Simulation summary

| crystal | space group | method | result |
|---|---|---|---|
| La₇BiSb₂N₂ | I4/mmm, no. 139 | r2SCAN+rVV10 | imaginary dielectric function ε2 (interband only) at 3 eV 11; imaginary dielectric function ε2 (interband only) at 5 eV 9.0 |
| Pd₆ScO₈ | Fm-3m, no. 225 | r²SCAN | imaginary dielectric function ε2 (interband only) at 0.5 eV 1.2; imaginary dielectric function ε2 (interband only) at 0.75 eV 0.73; imaginary dielectric function ε2 (interband only) at 1 eV 1.3; imaginary dielectric function ε2 (interband only) at 1.25 eV 1.1; imaginary dielectric function ε2 (interband only) at 1.5 eV 0.28; imaginary dielectric function ε2 (interband only) at 2 eV 5.0 |
| La₂YScTe₄ | P2/m, no. 10 | r2SCAN+rVV10 | imaginary dielectric function ε2 (interband only) at 0.5 eV 16; imaginary dielectric function ε2 (interband only) at 0.75 eV 5.2; imaginary dielectric function ε2 (interband only) at 1 eV 3.7; imaginary dielectric function ε2 (interband only) at 1.25 eV 3.3; imaginary dielectric function ε2 (interband only) at 1.5 eV 3.1; imaginary dielectric function ε2 (interband only) at 2 eV 3.1 |
| Y₂Pt₂Au | P4/mbm, no. 127 | r²SCAN | imaginary dielectric function ε2 (interband only) at 3 eV 13; imaginary dielectric function ε2 (interband only) at 5 eV 7.7 |
| MnAuZn | P-62m | r²SCAN | imaginary dielectric function ε2 (interband only) at 0.5 eV 81; imaginary dielectric function ε2 (interband only) at 0.75 eV 48; imaginary dielectric function ε2 (interband only) at 1 eV 37; imaginary dielectric function ε2 (interband only) at 1.25 eV 35; imaginary dielectric function ε2 (interband only) at 1.5 eV 24; imaginary dielectric function ε2 (interband only) at 2 eV 17 |
| Ca₃Mg₄Ge₄ | Immm, no. 71 | r²SCAN | imaginary dielectric function ε2 (interband only) at 0.5 eV 1.2; imaginary dielectric function ε2 (interband only) at 0.75 eV 1.5; imaginary dielectric function ε2 (interband only) at 1 eV 1.7; imaginary dielectric function ε2 (interband only) at 1.25 eV 2.6; imaginary dielectric function ε2 (interband only) at 1.5 eV 6.9; imaginary dielectric function ε2 (interband only) at 2 eV 18 |
| MgZnAl | Pnma, no. 62 | r²SCAN | imaginary dielectric function ε2 (interband only) at 0.5 eV 69; imaginary dielectric function ε2 (interband only) at 0.75 eV 62; imaginary dielectric function ε2 (interband only) at 1 eV 56; imaginary dielectric function ε2 (interband only) at 1.25 eV 67; imaginary dielectric function ε2 (interband only) at 1.5 eV 38; imaginary dielectric function ε2 (interband only) at 2 eV 33 |
| YSc₂HfP₄ | P2/m, no. 10 | r²SCAN | imaginary dielectric function ε2 (interband only) at 3 eV 12; imaginary dielectric function ε2 (interband only) at 5 eV 9.1 |
| LaY₂Ge₄ | Immm, no. 71 | r²SCAN | imaginary dielectric function ε2 (interband only) at 3 eV 15; imaginary dielectric function ε2 (interband only) at 5 eV 9.0 |
| Sr₁₂Ag₆In | Im-3, no. 204 | r²SCAN | imaginary dielectric function ε2 (interband only) at 3 eV 4.8; imaginary dielectric function ε2 (interband only) at 5 eV 2.3 |
| CoNiZn₂ | I4/mmm, no. 139 | r²SCAN | imaginary dielectric function ε2 (interband only) at 3 eV 10; imaginary dielectric function ε2 (interband only) at 5 eV 7.5 |
| Ba2Pd6GaAs | R-3m | r²SCAN | imaginary dielectric function ε2 (interband only) at 0.5 eV 26; imaginary dielectric function ε2 (interband only) at 0.75 eV 34; imaginary dielectric function ε2 (interband only) at 1 eV 34; imaginary dielectric function ε2 (interband only) at 1.25 eV 24; imaginary dielectric function ε2 (interband only) at 1.5 eV 20; imaginary dielectric function ε2 (interband only) at 2 eV 16 |
| Y₃Pt₄Si₄ | Immm, no. 71 | r²SCAN | imaginary dielectric function ε2 (interband only) at 3 eV 14; imaginary dielectric function ε2 (interband only) at 5 eV 9.5 |
| LaPt₂Sb₂ | P2₁/m, no. 11 | r²SCAN | imaginary dielectric function ε2 (interband only) at 0.5 eV 70; imaginary dielectric function ε2 (interband only) at 0.75 eV 51; imaginary dielectric function ε2 (interband only) at 1 eV 30; imaginary dielectric function ε2 (interband only) at 1.25 eV 19; imaginary dielectric function ε2 (interband only) at 1.5 eV 14; imaginary dielectric function ε2 (interband only) at 2 eV 17 |
| C14 HfAl₂ | - | r²SCAN | imaginary dielectric function ε2 (interband only) at 3 eV 22; imaginary dielectric function ε2 (interband only) at 5 eV 9.8 |
| Ca₃Pd₁₂Bi | P4/mmm, no. 123 | r²SCAN | imaginary dielectric function ε2 (interband only) at 0.5 eV 67; imaginary dielectric function ε2 (interband only) at 0.75 eV 41; imaginary dielectric function ε2 (interband only) at 1 eV 31; imaginary dielectric function ε2 (interband only) at 1.25 eV 26; imaginary dielectric function ε2 (interband only) at 1.5 eV 24; imaginary dielectric function ε2 (interband only) at 2 eV 22 |